Computed values

LAK gives monoclinic Fe$_{3}$Ni (C2/m) a total magnetic moment per atom of 2.23 μB/atom. optB88-vdW+U gives GdYIn2Al4 (P4/mmm) (1 + 1 superlattice) a total magnetic moment per atom of 0.89 μB/atom. DFT (r2SCAN) gives orthorhombic TiAg (Pmma) a total magnetic moment per atom of 0.65 μB/atom. BEEF-vdW predicts that a free-standing 2D crystal of neptunyl fluoride (two layers, parallel, O over O) has a total magnetic moment per atom of 0.20 μB/atom.